clean strained-Si (001) surface (2×1, +3.0% in-plane strain), neutral Sb atom on Si's site, 2.51 nm² surface cell
functional: r2SCAN+rVV10
remark: this method missed its lab check; a bare dimer is flat rather than buckled in some state; a structure isn't fully relaxed; on this stretched face a flat dimer may be lower; the reference has a trapped carrier, so it depends on that one's depth
E_seg, 9th → 1st (outermost) layer (negative if favorable): -1.50 eV
segregation energy to the 3rd atomic layer from the 9th, under a dimer row (negative = energetically favored): -0.08 eV

H-passivated Ge(001)-(2×1), neutral Al atom on Ge's site, 1.28 nm² surface cell
functional: HSE06-D3(BJ)//r2SCAN+rVV10
remark: r2SCAN+rVV10 missed its lab check
E_seg, 9th → 1st (outermost) layer (negative if favorable): 0.09 eV
second-layer (first subsurface layer) segregation energy, referenced to the ninth layer, negative if favourable: 0.09 eV
E(layer 3, between dimer rows) − E(layer 9): -0.20 eV
segregation energy to the 3rd atomic layer from the 9th, under a dimer row (negative = energetically favored): 0.31 eV
energy change on moving the atom from the ninth to the fourth layer, between dimer rows: -0.05 eV
E(layer 4, under a dimer row) − E(layer 9): 0.20 eV

Si(001)-(2×1):H at an in-plane strain of +3.0%, neutral Bi atom on Si's site, 2.51 nm² surface cell
functional: rev-vdW-DF2//r2SCAN+rVV10
remark: r2SCAN+rVV10 missed its lab check
E_seg, 9th → 1st (outermost) layer (negative if favorable): 0.23 eV
second-layer (first subsurface layer) segregation energy, referenced to the ninth layer, negative if favourable: -0.28 eV
E(layer 3, between dimer rows) − E(layer 9): -0.27 eV
segregation energy to the 3rd atomic layer from the 9th, under a dimer row (negative = energetically favored): 0.10 eV
energy change on moving the atom from the ninth to the fourth layer, between dimer rows: -0.15 eV
E(layer 4, under a dimer row) − E(layer 9): 0.19 eV

clean Si(001)-2×1, strained by +1.5% in its plane, neutral Al atom on Si's site, 2.44 nm² cell
functional: RPBE//r2SCAN+rVV10
remark: r2SCAN+rVV10 missed its lab check; a bare dimer is flat rather than buckled in some state; may include the trapping of the dopant's carrier; on this stretched face a flat dimer may be lower
E_seg, 9th → 1st (outermost) layer (negative if favorable): -1.11 eV
second-layer (first subsurface layer) segregation energy, referenced to the ninth layer, negative if favourable: -0.62 eV
E(layer 3, between dimer rows) − E(layer 9): -0.27 eV
segregation energy to the 3rd atomic layer from the 9th, under a dimer row (negative = energetically favored): -0.70 eV
energy change on moving the atom from the ninth to the fourth layer, between dimer rows: -0.28 eV
sixth-layer segregation energy, referenced to the ninth layer, negative if favourable: -0.06 eV